Calculated properties

formula	case	method	remark	vertical CTL (+1 → 0) referenced to the Ge VBM [eV]	Franck-Condon relaxation energy in charge state 0 after the vertical transition from +1 [eV]	configuration-coordinate difference ΔQ between the +1 and 0 charge states [amu^½ Å]
oxygen vacancy near the GeO2/Ge(110) interface	0.6 Å into the amorphous GeO2 from interface 1, at a site bonded to 2 Ge	DFT-HSE06	one site in one model; one charge is only metastable; this method missed its lab check; includes rebonding	0.26	1.11	21.4